Computed values

## Ta4Sr5O15(0001) surface (P-3c1), Sr termination above 3 O
DFT-r2SCAN results
calculated gap at face: 3.94 eV